Calculated properties

Calculations on arsenic-site silicon (SiAs) in AsCsMg$_{4}$P$_{2}$ (P4/mmm, no. 123) (1 in every 4 substituted) with r2SCAN meta-GGA yield a substitution energy of 2.62 eV.
Calculations on Au substituting for Al in β1-Cu3Al (Fm-3m) (1 in 8) with DFT (PBEsol) (remark: doubtful) yield a substitution energy of 0.80 eV.
With HSE06 hybrid DFT, we obtain for Fe substituting for Rh in Ru5Rh2Al7 (P2/m) (1 in 4) (remark: doubtful: it includes the strain energy of another functional's geometry) a substitution energy of 1.37 eV.
Calculations on tellurium-site iodine (ITe) in AgCu$_{2}$SbTe$_{4}$ (I$\bar{4}$2m, no. 121) (1 in every 20 substituted) with PET-OMAD-S (machine-learned potential) yield a substitution energy of -0.28 eV.